Computed values

Compound	Space group	Case	Theory	Remark	Result
chalcopyrite copper indium diselenide	I-42d	-1.5% isotropic strain within the (001) plane	DFT-PBEsol	-	energy difference ΔE with respect to the unstrained lattice 2.177 meV atom⁻¹; direction-averaged in-plane stress σ_ip (positive for tension) -0.984 GPa
Cr3Si	Pm-3n	-2% biaxial strain in the (110) plane	PET-OMat-S (machine-learned potential)	-	energy difference ΔE with respect to the unstrained lattice 14.54 meV atom⁻¹; direction-averaged in-plane stress σ_ip (positive for tension) -10.53 GPa
Al2GaInO6	P-3m1	+1.6% isotropic strain within the (0001) plane	MACE-MPA-0 (machine-learned potential)	-	energy difference ΔE with respect to the unstrained lattice 5.809 meV atom⁻¹; direction-averaged in-plane stress σ_ip (positive for tension) 5.344 GPa
Fe3Ni3O8	Imm2	[001] axis strained uniaxially by -1.6%	MACE-MPA-0 (machine-learned potential)	-	energy difference ΔE with respect to the unstrained lattice 1.129 meV atom⁻¹; uniaxial normal stress (compression negative) -2.025 GPa
zirconium oxide	P4_2/nmc	under uniaxial strain of +1% in the [110] direction, other dimensions fixed	rigid-ion Morse (force field)	doubtful	energy difference ΔE with respect to the unstrained lattice 2.270 meV atom⁻¹; uniaxial normal stress (compression negative) 6.559 GPa
NbO4V	Cmmm	+1% isotropic strain within the (100) plane	PET-OMat-S (machine-learned potential)	-	energy difference ΔE with respect to the unstrained lattice 3.448 meV atom⁻¹; direction-averaged in-plane stress σ_ip (positive for tension) 4.555 GPa
As3Cs5Sr2	I4/mmm	+1.5% isotropic strain within the (100) plane	PET-MAD-S 1.6 (machine-learned potential)	-	energy difference ΔE with respect to the unstrained lattice 1.931 meV atom⁻¹; direction-averaged in-plane stress σ_ip (positive for tension) 0.467 GPa
ordered Ge0.75Si0.25	P-4m2	-2% isotropic strain within the (100) plane	rVV10	-	energy difference ΔE with respect to the unstrained lattice 9.336 meV atom⁻¹; direction-averaged in-plane stress σ_ip (positive for tension) -3.297 GPa
iron sesquisulfide	R-3c	+0.8% isotropic strain within the (0001) plane	CHGNet 0.3.0 (machine-learned potential)	-	energy difference ΔE with respect to the unstrained lattice 0.745 meV atom⁻¹; direction-averaged in-plane stress σ_ip (positive for tension) 0.996 GPa
CoNi2Si6	I4/mmm	+1% isotropic strain within the (110) plane	SevenNet-l3i5 (machine-learned potential)	-	energy difference ΔE with respect to the unstrained lattice 0.809 meV atom⁻¹; direction-averaged in-plane stress σ_ip (positive for tension) 1.008 GPa
InMg5	P-62m	[0001] axis strained uniaxially by +0.75%	DFT (LDA)	-	energy difference ΔE with respect to the unstrained lattice 0.216 meV atom⁻¹; uniaxial normal stress (compression negative) 0.283 GPa
ZrFe6Ge6	P6/mmm	-1.2% biaxial strain in the (11-20) plane	MACE-MPA-0 (machine-learned potential)	-	energy difference ΔE with respect to the unstrained lattice 3.705 meV atom⁻¹; direction-averaged in-plane stress σ_ip (positive for tension) -3.652 GPa